[r2SCAN+rVV10] Au5 adsorbed on clean wurtzite ZnO(101̄0), lowest heaped or upright form: shortest Au-Au bond length in the cluster = 2.54 Å, shortest distance to a surface O atom = 2.08 Å, total Bader charge of the cluster = -0.07 e, total Hirshfeld spin moment of the cluster = 0.5 Bohr magnetons, energy to detach the cluster from the support with its shape held frozen (positive if bound) = 5.46 eV
[GGA-PBEsol] Au cluster of 6 atoms on θ-TaN(0001) with the next N layer fully replaced by NH, lowest flat-lying form (remark: an idealized termination): shortest Au-Au bond length in the cluster = 2.62 Å, shortest distance to a surface H atom = 2.36 Å, total Bader charge of the cluster = -0.42 e, total Hirshfeld spin moment of the cluster = 0.0 Bohr magnetons, energy to detach the cluster from the support with its shape held frozen (positive if bound) = 1.11 eV
[r2SCAN+rVV10] Au_2 cluster on an h-BN monolayer, lowest flat-lying form: shortest Au-Au bond length in the cluster = 2.49 Å, shortest distance to a surface N atom = 3.06 Å, total Bader charge of the cluster = -0.01 e, total Hirshfeld spin moment of the cluster = 0.0 Bohr magnetons, energy to detach the cluster from the support with its shape held frozen (positive if bound) = 0.49 eV
[r2SCAN+rVV10] gold cluster (n = 3) on a bare GaAs(110) substrate, lowest flat-lying form: shortest Au-Au bond length in the cluster = 2.67 Å, shortest distance to a surface Ga atom = 2.52 Å, total Bader charge of the cluster = -0.64 e, total Hirshfeld spin moment of the cluster = 0.2 Bohr magnetons, energy to detach the cluster from the support with its shape held frozen (positive if bound) = 5.39 eV
[r2SCAN+rVV10] a 6-atom Au cluster on Ta(110), lowest flat-lying form: shortest Au-Au bond length in the cluster = 2.84 Å, shortest distance to a surface Ta atom = 2.68 Å, total Bader charge of the cluster = -4.00 e, total Hirshfeld spin moment of the cluster = 0.0 Bohr magnetons, energy to detach the cluster from the support with its shape held frozen (positive if bound) = 21.05 eV
[r2SCAN+rVV10] Au_4 cluster on the bare buckled-dimer Si(100) surface in its p(2×2) cell, lowest flat-lying form: shortest Au-Au bond length in the cluster = 2.73 Å, shortest distance to a surface Si atom = 2.33 Å, total Hirshfeld spin moment of the cluster = 0.2 Bohr magnetons, energy to detach the cluster from the support with its shape held frozen (positive if bound) = 9.49 eV
[r2SCAN+rVV10] gold cluster (n = 4) on a bare monoclinic-phase HfO₂(1̄11) substrate, lowest flat-lying form (remark: the flat form isn't level): shortest Au-Au bond length in the cluster = 2.49 Å, shortest distance to a surface O atom = 2.07 Å, total Bader charge of the cluster = -0.22 e, total Hirshfeld spin moment of the cluster = 0.0 Bohr magnetons, energy to detach the cluster from the support with its shape held frozen (positive if bound) = 4.01 eV
[r2SCAN+rVV10] Au_2 cluster on the bare buckled-dimer Ge(100) surface in its p(2×2) cell, lowest heaped or upright form: shortest Au-Au bond length in the cluster = 2.51 Å, shortest distance to a surface Ge atom = 2.35 Å, total Bader charge of the cluster = -0.48 e, total Hirshfeld spin moment of the cluster = 0.0 Bohr magnetons, energy to detach the cluster from the support with its shape held frozen (positive if bound) = 2.08 eV